Calculated properties

| formula | symmetry | case | functional | zero-frequency IPA refractive index n(0) | static birefringence Δn (IPA) |
|---|---|---|---|---|---|
| Ca2VO3 | P-3m1 | gap: HSE06, wavelength: 589, thickness: 500 | r2SCAN+U with independent particles and HSE06's gap, at long wavelengths | 2.03 | 0.062 |
| AgZn2InTe4 | I-42m | gap: HSE06, wavelength: 589, thickness: 500 | r2SCAN+rVV10 with independent particles and HSE06's gap, at long wavelengths | 2.86 | 0.006 |